Computed values

Calculations on MgHf15Ge16 (magnesium hafnium germanide) (space group Cm) with r2SCAN yield a crystallographic density D_x of 11.00 g/cm³, an energy relative to the most stable decomposition products of 33 meV/atom, a cohesive energy per atom of 5.61 eV/atom and a D(E_F) of 0.28 per eV per atom.

With r2SCAN, we obtain for the (111) facet of Ca4GeSiO8 (space group F-43m) a surface energy γ of 1.21 J m⁻².